HISS predicts that an O dangling bond (backed by two Al) near the interface of amorphous Al<sub>2</sub>O<sub>3</sub> on monolayer WSe<sub>2</sub> (in the amorphous Al<sub>2</sub>O<sub>3</sub>, 1.5 Å away from interface 1) (remark: one site in one model; one charge is only metastable; includes a wider rearrangement of the stack; the same calculation in HSE06 missed its lab check) has a CTL (0/-1) referenced to the VBM of single-layer WSe<sub>2</sub> of -0.29 eV.

HSE06+D3(BJ) gives H at an interstitial site near the interface between the WSe<sub>2</sub> monolayer and its amorphous HfO<sub>2</sub> overlayer (at a depth of 0.4 Å inside the single-layer WSe<sub>2</sub> measured from interface 2, with 1 O bond(s) in the +1 charge state and 2 Hf bond(s) in the -1 charge state) (remark: one site in one model; one charge is only metastable; this method missed its lab check) a CTL (+1/0) referenced to the VBM of single-layer WSe<sub>2</sub> of 3.55 eV, a (+1/0) CTL below the CBM of monolayer WSe<sub>2</sub> of -1.80 eV, a trap energy E<sub>T</sub> − E<sub>V</sub> for the +1/0 transition, with respect to the a-HfO<sub>2</sub> valence band of 5.83 eV and a CTL (+1/0) depth below the a-HfO<sub>2</sub> CBM of -0.28 eV.